Calculated properties

bare Si0.5Ge0.5(100) slab with surface dimers buckled in a p(2 × 2) pattern, surface Si atom (bonded to 2 Si and Ge, and to O of the adsorbate; 0.7 Å below the adsorbate-free surface's top heavy atom) beside intact adsorbed H2O2, adsorbate coverage of 0.82 per nm²; r2SCAN ΔSCF on r2SCAN+rVV10 geometries (remark: one random arrangement of the alloy; at best metastable, as a reacted form is lower); Si 2p3/2 core ionization energy (relative to the vacuum level of the surface with no adsorbate, calibrated using one experimental peak) 105.02 eV; XPS chemical shift of Si 2p3/2 from the substrate component 0.81 eV; initial-state component of the Si 2p3/2 binding energy shift with respect to the substrate line 0.66 eV; core-hole screening contribution to the Si 2p3/2 BE shift relative to the substrate signal 0.15 eV
CO2* → CO* + O* step on Al-terminated D0₂₃-ZrAl3(110); harmonic transition-state theory on optB88-vdW//rev-vdW-DF2 (remark: the same calculation in rev-vdW-DF2 missed its lab check on barriers); lg(k_fwd/s⁻¹) at 200 °C 11.8; lg(k_fwd/s⁻¹) at 300 °C 12.0; lg(k_fwd/s⁻¹) at 400 °C 12.2; log10 of the reverse rate constant in s⁻¹ at 300 °C, per site at unit coverages 0.1; log₁₀ of the surface reaction probability per collision from the gas phase at 300 °C 0.0
beta-Si3N4 (P63/m), pair made of a N vacancy defect and a Ti substitutional on Si, lowest-energy configuration for each charge state; HSE06 (remark: not checked against measurements); lowest of the three principal elastic dipole components, charge -1, Fermi level pinned to the VBM (positive = lattice dilation) -0.4 eV; intermediate principal component of the defect elastic dipole in charge state -1, Fermi energy at the valence-band maximum, positive for a defect that expands the host 6.2 eV; highest principal component of the elastic dipole tensor, P_max (charge state -1, Fermi level at the valence band maximum, positive for expansion of the host) 9.3 eV
B1 MgO, Au substitutional on Mg, charge +1, spin 1, about Oh symmetry, nucleus: Mg with 6 O at 2.06 to 2.10 Å, 4.26 Å from the atom with the most spin, mean of 6 alike; HSE06 (remark: the isotropic part lacks core polarization); principal value of A(²⁵Mg) with the lowest magnitude -1.19 MHz; magnesium-25 hyperfine interaction along the principal axis of second-strongest coupling -1.19 MHz; largest-magnitude ²⁵Mg A-tensor eigenvalue -2.07 MHz
NH3* on hfac-precovered Ir(111) (1.9 hfac/nm²), 1.61 nm² cell, hfac: hexafluoroacetylacetonate; optB88-vdW//rev-vdW-DF2 (remark: the same calculation in rev-vdW-DF2 missed its lab check on clean surfaces); ΔE_ads (negative for stable adsorption) -1.52 eV
CuAu-I ordered InGaAs2 (P-4m2), Zn on Ga's site next to a vacancy of As, In and Ga in alternate (001) planes (the real alloy is mostly random), charge +2; r²SCAN; mean Bader charge on 2 As atoms at 2.9 Å from the defect centre -0.71 e; QTAIM charge of a single As atom 3.1 Å away from the defect centre -0.71 e; mean Bader charge on 2 In atoms at 3.9 Å from the defect centre 0.66 e; QTAIM charge of a single Ga atom 4.0 Å away from the defect centre 0.62 e; QTAIM charge of a single Ga atom 4.3 Å away from the defect centre 0.69 e; QTAIM charge of a single In atom 4.3 Å away from the defect centre 0.72 e
wurtzite AlN (P63mc), Tc on Al's site, net spin 1 μB at charge +1 and 0 μB at charge 0; HSE06 (remark: from an extrapolated curve; such barriers missed their lab check, and real ones can be far lower); classical activation energy for hole capture at charge 0, from the CC diagram 1.72 eV
thermal ALD of ScSi on Sc/Si-terminated ScSi(010) (axes c < a < b) from Sc(MeCp)3, then SiH3N(CH3)2, doses: 10 Pa for 2 s then 100 Pa for 10 s, with 5 s purges; a mean-field microkinetic model on rev-vdW-DF2 (worse than guessing on published processes) (remark: this model missed its lab check; the model has no silicide that is richer in Si; growth from the precursor alone may be false; the precursor already loosens a ligand as it lands; the model has no sink for the precursor's carbon, so any that stays limits growth; no growth of ScSi, with solid C favoured; that may be false, as this functional puts deposition too far uphill); net Sc atom uptake per ALD cycle at 100 °C 0.00 atoms/nm²; net Sc atom uptake per ALD cycle at 200 °C 0.00 atoms/nm²; net Sc atom uptake per ALD cycle at 400 °C 0.00 atoms/nm²
amorphous oxide of Ga and Zn in the atomic ratio 5:1, Ga atom (neighbours O at 1.83, 1.83, 1.86 and 1.88 Å; nearest metal Ga at 3.14 Å; 4.22 Å from the defect) at an O vacancy (charge +1; the missing O was bonded to 3 Ga; nearest metals Ga at 1.9 Å, Ga at 2.1 Å, Ga at 2.9 Å, Ga at 3.0 Å and Zn at 3.5 Å); HSE06 on r2SCAN geometries (remark: not checked against measurements; a learned potential made the glass; this method's Ga and In couplings were 30 to 70% too small in two measured radicals; the isotropic part lacks core polarization; this form is never the stable one in HSE06); isotropic average Tr(A)/3 of the ⁶⁹Ga hyperfine tensor 43.6 MHz; ⁶⁹Ga principal HFCC (smallest in magnitude) 41.7 MHz; intermediate-magnitude ⁶⁹Ga A-tensor principal component 41.8 MHz; ⁶⁹Ga hyperfine tensor eigenvalue of greatest magnitude 47.4 MHz
third saddle point on the path by which HF cleaves the Si–N bond of the silicon nitride model compound Si(NHSiH3)2(NH2)-NHSiH3 in water, 3 further explicit waters, etchant at 1 mol/L, associative path; at this point: H transfer; ωB97M-V/SMD//B3LYP-D4; Wiberg bond index of the Si–N bond to the leaving group 0.78; intrinsic atomic orbital partial charge on the central silicon atom 1.75 e; charge of the departing N atom in the intrinsic atomic orbital basis -1.17 e
Si2Cl6 on iPr-dad-precovered Co/Si-terminated CoSi(100) (0.6 iPr-dad/nm²), 1.56 nm² cell, iPr-dad: 1,4-diisopropyl-1,4-diazabutadiene; RPBE//rev-vdW-DF2 (remark: the same calculation in rev-vdW-DF2 missed its lab check on clean surfaces; an adsorbed state may be short-lived; the clean surface's cell may differ in width); coverage-induced change in adsorption energy from the clean surface (positive if weaker) 0.27 eV
S replacing Cu at the (112)[1-10] STGB in θ-CuAl2, 0.83 nm² per solute atom; r²SCAN (remark: not checked against measurements; may depend strongly on the coverage; the fracture surfaces are metastable); free-surface segregation energy from its most stable form, off the lattice sites beside an empty Cu site, in bulk CuAl2 (negative if bound) (solute at its most stable site on either fracture surface) -3.69 eV